Computed values

- Ag7Te2Se2 (space group Cm): r2SCAN closest Ag–Se contact distance 2.61 Å, closest Ag–Te contact distance 2.76 Å
- Zr11Ni4Au9 (space group Cmmm): r2SCAN magnetic moment 0.00 Bohr magnetons per atom